HISS run on Ba2Sn3O8 [C2/m], -1.5% biaxial strain in the (001) plane finished: lowest q = 0 optical phonon frequency ν_opt (minus sign if imaginary) = 97.33 cm-1